Simulation summary

The aluminum-iron pair ($\mathrm{Al_{Ga}}$–$\mathrm{Fe_{Ga}}$) in GaN (charge 0, spin 5/2, about C1 symmetry, nucleus: Ga with 4 N at 1.94 to 1.95 Å, 3.18 Å from the atom with the most spin, the higher in isotropic coupling's size of 2 such) was studied in r²SCAN on HSE06 geometries (remark: the isotropic part lacks core polarization; in a test radical the isotropic part was over 25% off the all-electron value), where its isotropic hf interaction constant a of ⁶⁹Ga equals 7.54 MHz and its ⁶⁹Ga anisotropic hyperfine parameter b (A∥ = a + 2b) equals 0.99 MHz.